Calculated properties

When Mg4As2O9 (P-3c1) (-3.6% biaxial strain in the (0001) plane, other dimensions held) is calculated with DFT (r2SCAN) (remark: doubtful: it includes the strain energy of another functional's geometry), the energy relative to the unstrained cell is 6.168 meV/atom.
When Mg₄CuSe₅ (I4/mmm, #139) (+0.75% biaxial strain in the (001) plane) is calculated with PET-OMat-S (machine-learned potential), the energy relative to the unstrained cell is 0.903 meV/atom and the mean in-plane stress, positive in tension is 0.942 GPa.
We ran DFT (r2SCAN) on Li4AlGa3O8 (P1) (+1.2% biaxial strain in the (001) plane) and found that its energy relative to the unstrained cell is 1.402 meV/atom and its mean in-plane stress, positive in tension is 2.130 GPa.
When HgZnS₂ (P3m1, #156) (+1.5% uniaxial strain along [11-20]) is calculated with SevenNet-l3i5 (machine-learned potential), the energy relative to the unstrained cell is 0.765 meV/atom and the uniaxial stress, positive in tension is 0.694 GPa.
When cobalt triantimonide skutterudite (+1.5% uniaxial strain along [111]) is calculated with DFT (r2SCAN), the energy relative to the unstrained cell is 2.268 meV/atom and the uniaxial stress, positive in tension is 2.122 GPa.
We ran PET-OMAD-S (machine-learned potential) on RbMoRuAs₂ (I4̄m2, #119) (+1.6% uniaxial strain along [110]) and found that its energy relative to the unstrained cell is 1.489 meV/atom and its uniaxial stress, positive in tension is 1.321 GPa.
When cadmium metastannate (CdSnO₃) (C2/m, #12) (+2% biaxial strain in the (010) plane) is calculated with DFT-PBEsol, the energy relative to the unstrained cell is 6.321 meV/atom and the mean in-plane stress, positive in tension is 3.849 GPa.
When Sc₂InN₃ (Immm, #71) (-2% uniaxial strain along [010]) is calculated with DFT-PBE, the energy relative to the unstrained cell is 3.998 meV/atom and the uniaxial stress, positive in tension is -5.353 GPa.
We ran SevenNet-l3i5 (machine-learned potential) on W₃Ti₄MoSi₈ (Pm, #6) (+1.6% biaxial strain in the (010) plane) and found that its energy relative to the unstrained cell is 5.248 meV/atom and its mean in-plane stress, positive in tension is 3.416 GPa.
We ran DFT (r2SCAN) on silicon carbide (SiC) (I4̄m2, #119) (+2% biaxial strain in the (001) plane, other dimensions held) (remark: doubtful) and found that its energy relative to the unstrained cell is 8.779 meV/atom.
We ran GFN1-xTB (tight binding) on titanium (Ti) (Fm3̄m, #225) (-3% biaxial strain in the (110) plane) and found that its energy relative to the unstrained cell is 26.58 meV/atom and its mean in-plane stress, positive in tension is -7.937 GPa.
We ran MACE-MPA-0 (machine-learned potential) on SnSi₂ (C2/m, #12) (+2% uniaxial strain along [001]) and found that its energy relative to the unstrained cell is 2.306 meV/atom and its uniaxial stress, positive in tension is 1.476 GPa.
We ran MACE-MPA-0 (machine-learned potential) on Mo7CrN8 (Pmm2) (+2.4% biaxial strain in the (001) plane, other dimensions held) and found that its energy relative to the unstrained cell is 31.43 meV/atom and its mean in-plane stress, positive in tension is 20.05 GPa.
When CsCdClI₂ (Pmmm, #47) (-1% biaxial strain in the (010) plane) is calculated with DFT-PBE, the energy relative to the unstrained cell is 0.973 meV/atom and the mean in-plane stress, positive in tension is -0.337 GPa.
We ran r2SCAN+D3(BJ) on zirconium tetrabromide (ZrBr₄) (P2/c, #13) (+3% biaxial strain in the (001) plane) and found that its energy relative to the unstrained cell is 2.944 meV/atom and its mean in-plane stress, positive in tension is 0.475 GPa.
When copper gallium diselenide (CuGaSe₂) (P6₃/mmc, #194) (+3% biaxial strain in the (0001) plane) is calculated with MACE-MPA-0 (machine-learned potential), the energy relative to the unstrained cell is 10.53 meV/atom and the mean in-plane stress, positive in tension is 2.252 GPa.
When GeSi₂ (C2/m, #12) (+3.6% uniaxial strain along [100]) is calculated with TPSS, the energy relative to the unstrained cell is 13.39 meV/atom and the uniaxial stress, positive in tension is 5.543 GPa.
When γ-germanium telluride (+4.5% shear strain between [001] and [010]) is calculated with DFT (LDA) (remark: doubtful), the energy relative to the unstrained cell is 13.09 meV/atom and the shear stress is 3.309 GPa.
We ran PET-OMat-S (machine-learned potential) on PtPdGeSi (P21/m) (+0.5% biaxial strain in the (001) plane) and found that its energy relative to the unstrained cell is 0.472 meV/atom and its mean in-plane stress, positive in tension is 0.943 GPa.
When Ge₂Sb₂Se₂Te₃ (Cm, #8) (+0.5% uniaxial strain along [100]) is calculated with DFT-PBEsol, the energy relative to the unstrained cell is 0.106 meV/atom and the uniaxial stress, positive in tension is 0.262 GPa.
When GaNbS₄ (P2/m, #10) (-0.5% biaxial strain in the (100) plane) is calculated with PET-OMAD-S+D3(BJ) (machine-learned potential), the energy relative to the unstrained cell is 0.422 meV/atom and the mean in-plane stress, positive in tension is -0.757 GPa.
When Cd₂STe (Cm, #8) (+3% biaxial strain in the (010) plane) is calculated with PET-OMAD-S+D3(BJ) (machine-learned potential), the energy relative to the unstrained cell is 12.23 meV/atom and the mean in-plane stress, positive in tension is 2.291 GPa.
When HfTi₃O₈ (C222, #21) (+2.4% uniaxial strain along [010], other dimensions held) is calculated with DFT (LDA), the energy relative to the unstrained cell is 3.980 meV/atom and the uniaxial stress, positive in tension is 4.995 GPa.
When cadmium chromium sulfide thiospinel (+0.5% biaxial strain in the (001) plane) is calculated with PET-OMat-S (machine-learned potential), the energy relative to the unstrained cell is 0.203 meV/atom and the mean in-plane stress, positive in tension is 0.359 GPa.